Q: What does r²SCAN give for PdPt5Zn2 (Pbam)?
A: The unsigned quadrupole coupling constant (QCC) of Zn is 0.986 MHz and the Zn NQR frequency ν_NQR (highest line) is 0.284 MHz.